Simulation summary

Within SevenNet-l3i5 (machine-learned potential), ZnCd3S4 (P-43m) is found to have a volume of 25 Å^3/atom. Within r²SCAN+rVV10, BiSbSeTe2 (P2/m) is found to have a volume of 32 Å^3/atom.